amorphous Ga-Zn oxide (Ga:Zn = 1:5), O atom (bonded to 4 Zn; 3.05 Å from the defect) at an O vacancy (charge 0; the missing O was bonded to 4 Zn; nearest metals Zn at 1.6 Å, Zn at 1.7 Å, Zn at 1.7 Å, Zn at 1.9 Å and Zn at 3.7 Å); r²SCAN (remark: not checked against measurements; a learned potential made the glass; with the core hole its sign may differ); initial-state O 1s core-level shift (CLS) from the mean O binding energy in the defect-free film: -0.07 eV; initial-state O 1s core-level shift (CLS) from the same atom's binding energy in the pristine structure: 0.10 eV
Zn:Hf₀.₅Zr₀.₅O₂ in the non-polar Pbcn phase, with Zn on 3.12% of cation sites and compensating V_O on 1.56% of O sites, σ = 0, single SQS configuration, Zr₁₆Hf₁₅ZnO₆₃; HSE06 on r²SCAN+rVV10 geometries (remark: not checked against measurements); calculated E_gap (counting any defect levels): 5.23 eV
4H-silicon carbide, F replacing C, 4H polytype, charge 0, Cs symmetry, atom: the defect's F, with 1 Si as neighbours; r²SCAN; on-site force constant along the stiffest axis (all other atoms fixed): 20.2 eV/Å²; intermediate principal value of the onsite force-constant tensor Φ_ii (all other atoms clamped): 4.92 eV/Å²; on-site force constant along the softest direction (all other atoms fixed): 3.93 eV/Å²
beta-silicon nitride, C replacing Si, charge +1, spin 1/2, about Cs symmetry, nucleus: Si with 4 N at 1.72 to 1.73 Å, 1.72 Å from the atom with the most spin; DD-PBE0 on HSE06 geometries (remark: the isotropic part lacks core polarization); ²⁹Si Fermi contact term: 30.4 MHz; A_dip(²⁹Si) (A∥ = A_iso + 2A_dip): 0.69 MHz